{"formula": "BaV₂O₆(010) surface", "sg": "C2/m, monoclinic", "case": "5.6 Å film", "xc": "DFT-HSE06", "theoretical band gap [eV]": 4.70}